Computed values

crystal, space group, system, method, remark, electron effective mass [m_e]
YSeH, No. 187, -, DFT (LDA), -, 0.26
Ga6NP5, No. 21, ε_biax = -1.2% in the (001) plane, DFT-PBE, doubtful, 0.11